Crystal  Space group  Theory  Result
W6MoTe14  P6_3/m  hybrid DFT (HSE06)  heat of formation -0.2 eV atom⁻¹
NaPb2  P-3m1  DFT-PBEsol  total magnetic moment per atom 0.0 μB/atom
Ca4YScN4  P3m1  DFT (r2SCAN)  r2SCAN resistivity of a square wire of width 8 nm at 300 K, including any spin-orbit correction 24.4 μΩ·cm; τ_Drude (300 K, r2SCAN, SOC-corrected where applicable) 95.0 fs; phonon-limited resistivity at 77 K from the Ziman formula (r2SCAN, including any spin-orbit correction) 0.69 μΩ·cm; r2SCAN plasma energy including any spin-orbit correction 2.44 eV; r2SCAN phonon-limited temperature coefficient of resistivity α at 300 K with any correction for spin-orbit coupling 0.424 % per K; maximum-to-minimum directional resistivity ratio from r2SCAN with any spin-orbit coupling correction 208.79
(0001) Hf2BAs surface  P6_3/mmc  DFT (r2SCAN)  surface energy 2.1 J/m^2
ZnI3  C2  r2SCANh  total magnetic moment per atom 0.0 μB/atom
(21-30) Ba3C surface  P6_3/mcm  r2SCAN+D3  WF 2.3 eV
CdIn  P6_3/mmc  r2SCAN+rVV10  volume per atom 26 Å3/atom
(10-17) CsAcS2 surface  R-3m  r2SCAN+rVV10  surface energy 0.5 J/m^2